DFT results

Within HSE06 hybrid DFT, ScPtPdIn (F-43m) is found to have a softest optical mode frequency at q = 0 (negative if unstable) of 79.12 cm⁻¹. Within r2SCAN meta-GGA, ZnCuAgSiSe4 (I-4, tetragonal) (biaxially strained by +1% in the (100) plane) is found to have a softest optical mode frequency at q = 0 (negative if unstable) of 47.91 cm⁻¹. RhSrGe2Si (I4mm, tetragonal) was studied in SevenNet-0 (machine-learned potential), where its softest optical mode frequency at q = 0 (negative if unstable) equals 67.58 cm⁻¹. Within DFT-LDA, Li3PS4 (I-42m) is found to have a softest optical mode frequency at q = 0 (negative if unstable) of 90.63 cm⁻¹, a mean electronic dielectric constant ε_∞ of 4.508, a n_avg (long-wavelength limit, mean over directions) of 2.123 and an extraordinary minus ordinary refractive index of 0.059. Within r2SCAN meta-GGA, Au5Pt (C2/m, monoclinic) (under 12 GPa pressure) is found to have a softest optical mode frequency at q = 0 (negative if unstable) of 68.20 cm⁻¹. Within r²SCAN+D3(BJ), Ar (Pm-3n, cubic) is found to have a softest optical mode frequency at q = 0 (negative if unstable) of 14.96 cm⁻¹. Within GGA-PBEsol, Li2InAlSe4 (I-4) is found to have a softest optical mode frequency at q = 0 (negative if unstable) of 63.88 cm⁻¹, a mean electronic dielectric constant ε_∞ of 5.607, a lattice thermal conductivity at 300 K, averaged over x, y and z of 5.527 W/mK, a lattice thermal conductivity perpendicular to the c axis at 300 K of 4.901 W/mK, a lattice thermal conductivity κ_L along c at 300 K of 6.780 W/mK and an average lattice thermal conductivity of the isotopically pure crystal at 300 K of 5.652 W/mK. Zn2SiO4 (I-42m, tetragonal) was studied in SevenNet-0+D3(BJ) (machine-learned potential), where its softest optical mode frequency at q = 0 (negative if unstable) equals 136.9 cm⁻¹. Within GGA-PBEsol, SnMgBr6 (R-3, rhombohedral) ((0001) biaxial strain, ε_∥ = +3%, ε_⊥ = 0) is found to have a softest optical mode frequency at q = 0 (negative if unstable) of 45.96 cm⁻¹. Within r2SCAN meta-GGA, W3Te4 (P63/m) (+1.5% uniaxial strain along [1-100]) is found to have a softest optical mode frequency at q = 0 (negative if unstable) of 43.33 cm⁻¹. Within r2SCAN meta-GGA, GdGa3O6 (R3) (-2.4% uniaxial strain along [0001]) is found to have a softest optical mode frequency at q = 0 (negative if unstable) of 124.7 cm⁻¹. Within r²SCAN+D3(BJ), WO2 (R3m, rhombohedral) is found to have a softest optical mode frequency at q = 0 (negative if unstable) of 498.2 cm⁻¹.